Computed values

| Crystal | Symmetry | Theory | Nearest neighbours (Pt–Si) [Å] | Nearest neighbours (Pt–Au) [Å] | Nearest neighbours (Sr–Pt) [Å] |
|---|---|---|---|---|---|
| Sr2Pt4AuSi3 | P-4m2 | r2SCAN | 2.34 | 2.65 | 3.25 |